DFT results

Formula & Method & Remark & Electron Schottky barrier [eV] & Hole Schottky barrier [eV] \\
\hline
Pm-3m YB6(110) on I-42d AgGaS2(101) & r²SCAN+rVV10 with HSE06 band edges & this method failed a lab check: a barrier's change between two metals on one substrate & 1.08 & 1.19 \\